Q: What does GFN1-xTB (tight binding) give for 4H-silicon carbide?
A: The m_e* is 0.54 m₀.
When it is measured, the electron mass is 0.36 m_e (4H, 300 K).

Task: estimate the GGA-PBEsol result for zirconium titanate in Pmmm (+2.4% [010] uniaxial strain) (remark: doubtful).
Answer: m_e* 1.00 m₀

Task: estimate the revTPSS result for HfZr3O8 in C2/m (remark: doubtful).
Answer: m_e* 0.79 m₀

Task: estimate the GLLB-SC result for monoclinic benzene (C6H6) in P21/c (at 1.5 GPa).
Answer: m_e* 1.32 m₀

Task: estimate the AM05 result for defect chalcopyrite mercury gallium selenide in I-4 (+1% [001] uniaxial strain).
Answer: m_e* 0.11 m₀

Q: What does HLE17 give for Rb4KNaBi2 in P-6m2?
A: The m_e* is 0.14 m₀.

Q: What does SG4 give for Pb4Sb6S13 in P1?
A: The m_e* is 0.36 m₀.

Q: What does GLLB-SC give for ZrPtS4 in P2/m?
A: The m_e* is 0.45 m₀.